DFT results

At the DFT-r2SCAN level, Cr$_{2}$La$_{2}$C$_{3}$ (C2/m) shows a volume of 14.9 Å³ per atom.

According to DFT-r2SCAN, Nb$_{5}$As$_{4}$ (I4/m) has a volume of 18.9 Å³ per atom.

At the r2SCAN+U+rVV10 level, MnCuRbBr$_{6}$ (C2) shows a volume of 32.3 Å³ per atom.

According to r2SCAN+U+rVV10, MoOSeCl7 (P-1) has a volume of 24.8 Å³ per atom.

At the DFT-r2SCAN level, AmSc$_{2}$Ra$_{3}$O$_{9}$ (P$\bar{3}$m1) shows a volume of 15.3 Å³ per atom.

At the r2SCAN+U level, SrCuAs2O7 (P21/c) shows a volume of 13.6 Å³ per atom.

According to r2SCAN+U, PuBa$_{2}$Li$_{2}$O$_{6}$ (R$\bar{3}$m) has a volume of 14.7 Å³ per atom.

At the r2SCAN+rVV10 level, RbMg2Cd2Sb3 (Pmmm) shows a volume of 30.7 Å³ per atom.

At the DFT-r2SCAN level, RuNi$_{2}$S$_{4}$ (Imma) shows a volume of 15.5 Å³ per atom.

According to r2SCAN+rVV10, Ti$_{2}$CrSe$_{6}$ (C2/m) has a volume of 22.0 Å³ per atom.

At the DFT-r2SCAN level, Al$_{5}$TaTi$_{4}$ (P4/mmm) shows a volume of 16.2 Å³ per atom.

According to DFT-r2SCAN, Ga$_{3}$Ti$_{4}$Sc$_{2}$C$_{3}$ (C2/c) has a volume of 14.4 Å³ per atom.

At the DFT-r2SCAN level, ZnAg$_{2}$O$_{2}$ (P4$_{3}$2$_{1}$2) shows a volume of 14.1 Å³ per atom.

According to r2SCAN+U, Li$_{3}$MnHP$_{2}$O$_{8}$ (P2$_{1}$) has a volume of 10.1 Å³ per atom.

At the DFT-r2SCAN level, Co$_{7}$Mn$_{2}$Sc$_{3}$ (R$\bar{3}$m) shows a volume of 13.8 Å³ per atom.

According to r2SCAN+rVV10, YBa$_{2}$Se$_{3}$ (P$\bar{3}$m1) has a volume of 30.9 Å³ per atom.